1. WMo$_2$Ge$_4$Si$_2$ [Fmm2, #42]: OFR2 density of states within about 0.4 eV of the Fermi level 0.194 states/eV per atom